Within LDA, a Zr atom occupying a Ga lattice site (site 1 of 3) in Ga7Te10 (space group R32) (site fraction 1/14) is found to have a net magnetic moment of the simulation cell (spin only) of 1.001 Bohr magnetons and a maximum site-projected spin moment of 0.367 Bohr magnetons.